| compound | system | method | remark | solution energy (taking up bixbyite Gd2O3 and giving off monoclinic ZrO2) [eV per Gd] |
|---|---|---|---|---|
| a free-standing (001) film of 6 cation layers cut from polar orthorhombic (Pca21) ZrO2 | polar axis c, 1×2 cell, with 2 × (OH⁻ added on the positive face and H⁺ added on the negative face), doped with 2 Gd for Zr and 1 O vacancy per 53 Å² cell, dopants in the middle layers | one-shot HSE06 on r²SCAN+rVV10 orbitals and geometries | not checked against measurements; the doped film is only metastable; includes a rearrangement of a face | -0.150 |